First-principles data

Calculations on a sheet of BiCl3 (+0.8% uniaxial strain in its plane, at right angles to a shortest lattice vector) with GGA-PBE yield a strain energy per atom of -0.058 meV per atom and an in-plane uniaxial stress (+ tensile, − compressive) of 0.062 N/m.
Calculations on ordered Cd₀.₂₅Zn₀.₇₅Te [P3m1] (uniaxial [0001] strain of +1.5%, laterally clamped) with GGA-PBE yield a strain energy per atom of 1.635 meV per atom and a σ (uniaxial, tension positive) of 1.210 GPa.
With SevenNet-0+D3(BJ) (machine-learned potential), we obtain for AlIn₂N₃ [P3m1] (-1% isotropic strain within the (10-10) plane) a strain energy per atom of 2.194 meV per atom and an average of the two in-plane principal stresses (tension taken as positive) of -2.556 GPa.
With EAM (force field), we obtain for Fe4Co3Ni [Pmm2] (+2% biaxial strain in the (010) plane, other dimensions held) a strain energy per atom of 9.319 meV per atom and an average of the two in-plane principal stresses (tension taken as positive) of 6.253 GPa.
With PET-OMAD-S (machine-learned potential), we obtain for ordered Sn₀.₁₂₅Si₀.₃₇₅Ge₀.₅ [P3m1] (sheared by +1.5% between the [0001] and [1-100] axes) a strain energy per atom of 0.530 meV per atom and a shear stress component of 0.489 GPa.
With DFT-LDA, we obtain for NiZnSn2 [P-3m1] (-3% biaxial strain in the (0001) plane) (remark: doubtful) a strain energy per atom of 22.68 meV per atom.
Calculations on SrNaP [P-62m] (-1% isotropic strain within the (0001) plane) with PET-MAD-S 1.6 (machine-learned potential) yield a strain energy per atom of 1.340 meV per atom and an average of the two in-plane principal stresses (tension taken as positive) of -0.861 GPa.
With Stillinger-Weber (force field), we obtain for Zn2SeTe [R3m] (+2.4% biaxial strain in the (0001) plane, other dimensions held) a strain energy per atom of 15.67 meV per atom and an average of the two in-plane principal stresses (tension taken as positive) of 3.722 GPa.
Calculations on TaNb2N3 [Pmn21] (+1.6% biaxial strain in the (001) plane) with PET-OMAD-S (machine-learned potential) yield a strain energy per atom of 10.99 meV per atom and an average of the two in-plane principal stresses (tension taken as positive) of 10.18 GPa.
Calculations on SnGeSi6 [R3m] (+1.2% biaxial strain in the (0001) plane) with GGA-PBEsol yield a strain energy per atom of 3.548 meV per atom and an average of the two in-plane principal stresses (tension taken as positive) of 2.131 GPa.
With MACE-MPA-0 (machine-learned potential), we obtain for Nb₂TaP₃ [Fdd2] (sheared by +4.5% between the [010] and [001] axes) a strain energy per atom of 10.96 meV per atom and a shear stress component of 5.035 GPa.
Calculations on InGaN2 [Cm] (+1% uniaxial strain along [010]) with GFN1-xTB (tight binding) yield a strain energy per atom of 0.494 meV per atom and a σ (uniaxial, tension positive) of 1.060 GPa.
Calculations on Ti₃Ba₄O₁₀ [Cmce] (uniaxial [010] strain of +2.4%, laterally clamped) with GGA-PBEsol yield a strain energy per atom of 4.952 meV per atom and a σ (uniaxial, tension positive) of 5.037 GPa.
With DFT-LDA, we obtain for Mo₃W₂Nb [C2/m] (+1.6% equibiaxial strain in (001), other strain components zero) (remark: doubtful) a strain energy per atom of 14.73 meV per atom.
Calculations on GeSi₂O₆ [C2] (+1.5% equibiaxial strain in (100), other strain components zero) with rigid-ion Morse (force field) yield a strain energy per atom of 1.321 meV per atom and an average of the two in-plane principal stresses (tension taken as positive) of 0.987 GPa.
With SevenNet-0 (machine-learned potential), we obtain for Mo6PbS8 [R-3] (-1.5% biaxial strain in the (0001) plane) a strain energy per atom of 2.497 meV per atom and an average of the two in-plane principal stresses (tension taken as positive) of -1.422 GPa.